Calculated properties

[PBEsol] Ge5HfN8 (space group I-4): electron effective mass = 0.22 electron masses
[vdW-DF2] W2MoO9 (space group Cmmm), uniaxially strained by +0.75% along [010] (remark: doubtful: the gap is so narrow that the bands may be inverted): electron effective mass = 0.23 electron masses